{"formula": "HfZrCN", "sg": "No. 160", "case": "(11-20) slab, 4.9 Å film", "xc": "rev-vdW-DF2", "remark": "doubtful: it includes the strain energy of another functional's geometry", "surface formation energy [J m-2]": 3.66}
{"formula": "BaAlSi", "sg": "No. 187", "case": "(11-20) slab, 6.4 Å film", "xc": "PBEsol", "surface formation energy [J m-2]": 0.91}
{"formula": "ordered Mg0.5Zn0.5O", "sg": "No. 160", "case": "(11-20) slab, 8.1 Å film", "xc": "PBE", "remark": "doubtful: it includes the strain energy of another functional's geometry", "surface formation energy [J m-2]": 1.14}
{"formula": "ordered Ge2.5Si1.5C", "sg": "No. 8", "case": "(010) slab, 5.5 Å film", "xc": "PET-MAD-S 1.6 (machine-learned potential)", "surface formation energy [J m-2]": 1.05}
{"formula": "W3GeSi5", "sg": "Fmm2", "case": "(010) surface, 20.5 Å film", "xc": "optB88-vdW", "remark": "doubtful: it includes the strain energy of another functional's geometry", "surface formation energy [J m-2]": 2.43}
{"formula": "ordered In0.2Al0.8Sb", "sg": "No. 160", "case": "(11-20) slab, 8.9 Å film", "xc": "PET-OMat-S (machine-learned potential)", "surface formation energy [J m-2]": 0.48}
{"formula": "PbSnS2", "sg": "No. 26", "case": "(110) slab, 11.9 Å film", "xc": "PBE", "surface formation energy [J m-2]": 0.15}
{"formula": "Fe2PtCo", "sg": "No. 47", "case": "(110) slab, 6.3 Å film", "xc": "EAM (force field)", "surface formation energy [J m-2]": 2.17}
{"formula": "α-zirconium", "sg": "No. 194", "case": "(11-20) slab, 6.5 Å film", "xc": "PET-OMAD-S (machine-learned potential)", "surface formation energy [J m-2]": 1.78, "expt.": "Zr (α (hcp), P63/mmc): mean surface energy = 1.9 J/m²"}
{"formula": "platinum", "case": "(001) slab, 15.9 Å film", "xc": "SevenNet-l3i5 (machine-learned potential)", "surface formation energy [J m-2]": 1.63, "expt.": "Pt (Fm-3m): mean surface energy = 2.28 J/m² (at the melting point)"}
{"formula": "CdBiS2Br", "sg": "No. 12", "case": "(110) slab, 7.8 Å film", "xc": "r²SCAN", "remark": "doubtful: it includes the strain energy of another functional's geometry", "surface formation energy [J m-2]": 0.33}
{"formula": "BYNO", "sg": "No. 225", "case": "(110) slab, 8.9 Å film", "xc": "r²SCAN", "surface formation energy [J m-2]": 1.43}
{"formula": "B2 cobalt aluminide", "case": "(110) slab, 16.2 Å film", "xc": "EAM (force field)", "surface formation energy [J m-2]": 2.84}
{"formula": "Mg", "sg": "Fm-3m", "case": "(311) surface, 8.1 Å film", "xc": "r²SCAN+D4", "surface formation energy [J m-2]": 0.78, "expt.": "Mg (P63/mmc): mean surface energy = 0.79 J/m²"}
{"formula": "CaF2-type cobalt disilicide", "case": "(111) slab, 12.3 Å film", "xc": "PBEsol", "surface formation energy [J m-2]": 1.72}
{"formula": "InTe", "sg": "C2/m", "case": "(110) surface, 16.6 Å film", "xc": "r²SCAN", "remark": "doubtful: it includes the strain energy of another functional's geometry", "surface formation energy [J m-2]": 0.19}
{"formula": "YTeCl", "sg": "No. 186", "case": "(11-20) slab, 8.5 Å film", "xc": "PET-OMat-S (machine-learned potential)", "surface formation energy [J m-2]": 0.35}
{"formula": "Pd2Ga", "sg": "No. 62", "case": "(001) slab, 15.6 Å film", "xc": "PET-OMAD-S (machine-learned potential)", "surface formation energy [J m-2]": 1.61}
{"formula": "WPt3", "sg": "No. 139", "case": "(100) slab, 3.9 Å film", "xc": "PET-OMAD-S (machine-learned potential)", "surface formation energy [J m-2]": 2.36}
{"formula": "beta-elemental mercury", "case": "(100) slab, 13.3 Å film", "xc": "PBEsol", "surface formation energy [J m-2]": 0.36}
{"formula": "HfTaC2", "sg": "P4/mmm", "case": "(110) surface, 9.0 Å film", "xc": "PET-OMAD-S (machine-learned potential)", "surface formation energy [J m-2]": 1.75}
{"formula": "MgHgSeTe", "sg": "R3m", "case": "(11-20) surface, 8.9 Å film", "xc": "PBEsol", "surface formation energy [J m-2]": 0.27}
{"formula": "calcium hexaboride", "sg": "No. 221", "case": "(110) slab, 14.7 Å film", "xc": "PET-OMat-S+D3(BJ) (machine-learned potential)", "surface formation energy [J m-2]": 3.19}
{"formula": "ordered Zr0.5Ti0.5Ge0.5Si1.5", "sg": "No. 5", "case": "(100) slab, 6.5 Å film", "xc": "PBE", "remark": "doubtful: it includes the strain energy of another functional's geometry", "surface formation energy [J m-2]": 1.64}
{"formula": "β-lutetium pyrosilicate", "case": "(110) slab, 10.6 Å film", "xc": "MACE-MPA-0+D3(BJ) (machine-learned potential)", "surface formation energy [J m-2]": 1.31}
{"formula": "Pb3SSe2", "sg": "No. 71", "case": "(001) slab, 6.4 Å film", "xc": "PBEsol", "surface formation energy [J m-2]": 0.58}
{"formula": "Mo", "sg": "Im-3m", "case": "(110) surface, 6.7 Å film", "xc": "CHGNet 0.3.0 (machine-learned potential)", "surface formation energy [J m-2]": 1.95, "expt.": "Mo (Im-3m): mean surface energy = 1.96 J/m² (at melting point)"}
{"formula": "magnesia", "case": "(110) slab, 13.5 Å film", "xc": "SevenNet-l3i5+D3(BJ) (machine-learned potential)", "surface formation energy [J m-2]": 2.63, "expt.": "MgO (Fm-3m): surface energy = 1.2 J/m² (experimental)"}
{"formula": "AlSb", "sg": "F-43m", "case": "(110) surface, 4.4 Å film", "xc": "PET-OMAD-S (machine-learned potential)", "surface formation energy [J m-2]": 0.55}
{"formula": "nickel", "case": "(110) slab, 6.2 Å film", "xc": "MEAM (force field)", "surface formation energy [J m-2]": 2.18, "expt.": "Ni (Fm-3m): mean surface energy = 2.28 J/m² (crystal-vapor)"}
{"formula": "iridium", "case": "(111) slab, 8.9 Å film", "xc": "PBE", "surface formation energy [J m-2]": 2.20}
{"formula": "CsLi2Cl3", "sg": "No. 63", "case": "(110) slab, 14.6 Å film", "xc": "PBEsol", "surface formation energy [J m-2]": 0.09}